Computed values

I5 K2 Li3 (space group C2/m, No. 12), +5.4% [001]/[010] shear strain by DFT-LDA -> calculated E$_{g}$ (direct) 3.973 eV
Cu2 Ga1 In1 S4 (space group I$\bar{4}$, No. 82), +1.5% [110] uniaxial strain by DFT-LDA -> calculated E$_{g}$ (direct) 0.286 eV
Au2 Ba1 P4 (space group Fddd, No. 70) by DFT-LDA (remark: doubtful: the gap is so narrow that the bands may be crossed or inverted) -> calculated E$_{g}$ (direct) 0.520 eV
O6 Pb2 Sn1 Ti1 (space group P4mm, No. 99) by HSE06 hybrid DFT -> calculated E$_{g}$ (direct) 3.336 eV
Au2 Cd1 S3 Sn1 Te1 (space group Cm, No. 8) by HSE06 hybrid DFT (remark: doubtful) -> calculated E$_{g}$ (direct) 0.847 eV
Br2 Cd1 Cl2 Na2 (space group I4/mmm, No. 139) by PBE0 -> calculated E$_{g}$ (direct) 4.679 eV
Ge1 O5 Sc2 (space group Cmc2$_{1}$, No. 36) by HSE12 -> calculated E$_{g}$ (direct) 6.011 eV
Al1 In1 Li2 Se4 (space group I$\bar{4}$, No. 82) by HISS -> calculated E$_{g}$ (direct) 3.603 eV
N2 Sc1 Y1 (space group Cmmm, No. 65) by HSE06 hybrid DFT -> calculated E$_{g}$ (direct) 1.101 eV
Ca2BeN2 (space group I4/mmm), on the lattice of Sr2BeN2 by DD-RSH-CAM -> calculated E$_{g}$ (direct) 2.199 eV
Be2 Li1 Na1 Sb2 (space group P$\bar{3}$m1, No. 164), uniaxially strained by +3.6% along [11$\bar{2}$0], zero transverse strain by evGW0@r2SCAN -> calculated E$_{g}$ (direct) 1.965 eV
Sb2Te5 (space group Fdd2) by HSE06 hybrid DFT -> calculated E$_{g}$ (direct) 1.312 eV